Simulation summary

| Crystal | Space group | Functional | Remark | Formation energy [eV per atom] |
|---|---|---|---|---|
| rhombohedral Mn₅Ge | R32 | MACE-MPA-0 (machine-learned potential) | not the ground state | -0.06 |
| orthorhombic SnAuSc | Pnma | HSE06 | doubtful: it includes the strain energy of another functional's geometry | -0.65 |
| In5GaP3Sb3 | P3m1 | WC | doubtful: it includes the strain energy of another functional's geometry | -0.11 |
| tetragonal CdRb₂GeO₄ | I4̄ | MACE-MPA-0 (machine-learned potential) | - | -1.70 |